compound	space group	method	result
La-Mg-Al compound La$_{2}$MgAl	Imm2	r²SCAN	width of the hyperbolic frequency range 0.00 eV; interband ε$_{2}$ averaged over 800–2500 nm 44
yttrium rhodium boride Y$_{3}$Rh$_{5}$B$_{2}$	P4/mbm	r²SCAN	real part of the dielectric function at 633 nm -2.5; ε″(633 nm) 17
calcium copper silicide Ca$_{2}$Cu$_{3}$Si$_{2}$	C2/m	r²SCAN	color coordinate L* 76; CIELAB red-green coordinate a* 0.00; b* coordinate in CIELAB colour space 5; C* 5
scandium ruthenium boride ScRuB$_{4}$	Cmmm	r²SCAN	interband imaginary permittivity ε″ at 3 eV 17; interband imaginary permittivity ε″ at 5 eV 9.6